At the HSE06 level, TiCr2NiO6 (R3) shows a calculated electronic band gap of 3.88 eV.
According to HSE06, BiIn2Pd4Zr4Sb (I-4) ((001)-plane biaxial strain: +1%) has a calculated electronic band gap of 0.60 eV.
According to r²SCAN+SOC, Ca2In (P-62m) has a calculated electronic band gap of 0.00 eV.
According to rVV10, Sn2NbSe6 (C2/m) (at p = 1.5 GPa) has a calculated electronic band gap of 0.00 eV.